ordered AgGa0.5Al0.5 (space group C2/c, no. 15) | r²SCAN | Ag 4d partial density of states at the Fermi level per eV per Ag atom: 0.052 | Ga 4s partial density of states at the Fermi level per eV per Ga atom: 0.11 | Ga 4p partial density of states at the Fermi level per eV per Ga atom: 0.29 | Al 3p partial density of states at the Fermi level per eV per Al atom: 0.28